DFT results

compound  system  functional  remark  result
bond scission of adsorbed MoO₂Cl that gives MoO₂* and Cl* on molybdenum (111)  -  harmonic transition-state theory on optB88-vdW//rev-vdW-DF2  the same calculation in rev-vdW-DF2 missed its lab check on barriers  base-10 logarithm of the forward reaction rate constant in s⁻¹ at 200 °C 10.7; base-10 logarithm of the forward reaction rate constant in s⁻¹ at 300 °C 11.1; base-10 logarithm of the forward reaction rate constant in s⁻¹ at 400 °C 11.4; common logarithm of the rate constant of the back reaction in s⁻¹ per site, at 300 °C and unit coverages 9.7
Al(Me-amd)(CH₃)₂(a) → Al(CH₃)₂(a) + Me-amd(a) over CoAl(110) with Al/Co termination  Me-amd: N,N'-dimethylacetamidinate  harmonic transition-state theory on rev-vdW-DF2  this method missed its lab check on barriers; a bond is so stretched that an adsorbate may be little more than its pieces; the barrier may be far too high, as the path may not begin at the reactant's lowest pose  base-10 logarithm of the forward reaction rate constant in s⁻¹ at 200 °C 6.2; base-10 logarithm of the forward reaction rate constant in s⁻¹ at 300 °C 7.2; base-10 logarithm of the forward reaction rate constant in s⁻¹ at 400 °C 7.8